DFT-r2SCAN gives a (001) slab of farringtonite tribasic magnesium phosphate (P21/c) a surface energy per unit area of 0.96 J m-2.